{"compound": "scheelite-type SrMoO4", "space_group": "I41/a", "system": "(001) surface, 9.1 Å film", "method": "PBE", "average nearest-neighbor distance [angstrom]": 1.914, "slab thickness between the outermost nuclei [angstrom]": 7.962, "smallest interatomic separation [angstrom]": 1.763}
{"compound": "In6P5As", "space_group": "No. 8", "method": "PET-MAD-S 1.6 (machine-learned potential)", "bulk modulus [GPa]": 63}
{"compound": "ThIr2", "space_group": "Fd-3m", "system": "Lu substituting for Th, 1 in 8", "method": "r2SCAN", "lattice parameter a [angstrom]": 7.655, "average of the 16 shortest interatomic distances from the doping site [angstrom]": 3.173, "per-atom volume change ΔV/V0 [%]": -0.759}
{"compound": "BaSi", "system": "(001)-oriented slab, thickness t ≈ 10 Å", "method": "PBEsol", "lattice parameter a [angstrom]": 4.975, "b [angstrom]": 11.95, "average nearest-neighbor distance [angstrom]": 2.873, "thickness between the outermost atoms [angstrom]": 8.851}
{"compound": "Al", "system": "(111) film, about 12 Å thick, with Sn for the outermost Al", "method": "PBE", "remark": "doubtful: the k-mesh, or the interpolation on it, may be too coarse", "D(E) averaged from about 0.2 eV below to about 0.2 eV above EF [states/eV per atom]": 0.430}
{"compound": "ordered Hf0.5Zr0.5C", "space_group": "No. 166", "system": "(10-10) slab, 4.7 Å slab", "method": "PBEsol", "E_vac − EF [eV]": 3.91}
{"compound": "SnGa4Ba", "space_group": "No. 156", "method": "SevenNet-0 (machine-learned potential)", "enthalpy of formation [eV atom⁻¹]": -0.31}
{"compound": "NiSi2P3", "space_group": "No. 44", "method": "optB86b-vdW", "D(E) averaged from about 0.2 eV below to about 0.2 eV above EF [states/eV per atom]": 0.236}
{"compound": "In5GaN4As2", "space_group": "P31m", "method": "rSCAN", "computed electronic gap between occupied and empty levels [eV]": 0.000}
{"compound": "Al2CTe", "space_group": "R3m", "system": "Cd substituting for Al (4-fold site), 1 in 32", "method": "PBEsol", "substitution energy [eV]": 1.19}
{"compound": "Ga4AsPSb2", "space_group": "Pm", "system": "neutral P interstitial, 32-atom cell, from the pure elements", "method": "PET-OMat-S+D3(BJ) (machine-learned potential)", "energy of formation [eV]": 1.81}
{"compound": "NaHS", "space_group": "No. 11", "system": "(001) slab, 11.6 Å slab", "method": "PBEsol", "computed Eg [eV]": 3.14}
{"compound": "NbTa2C3", "space_group": "No. 71", "system": "(010) slab, 6.7 Å slab", "method": "PBEsol", "remark": "doubtful", "D(E) averaged from about 0.2 eV below to about 0.2 eV above EF [states/eV per atom]": 0.366}
{"compound": "Rh6YLaB2", "space_group": "No. 123", "method": "r2SCAN+rVV10", "remark": "doubtful", "D(E) averaged from about 0.4 eV below to about 0.4 eV above EF [states/eV per atom]": 0.531}
{"compound": "ordered Zn1.5Cd0.5SnO4", "space_group": "No. 6", "system": "neutral oxygen interstitial (O_i), 28-atom supercell", "method": "PBEsol", "greatest distance moved by any host atom [angstrom]": 0.675}
{"compound": "wurtzite GaAs", "space_group": "P63mc", "system": "Fe substituting for Ga, 1 in 18", "method": "HSE06", "total spin moment ms of the cell [μB]": 1, "largest atomic spin magnetic moment [μB]": 2.157}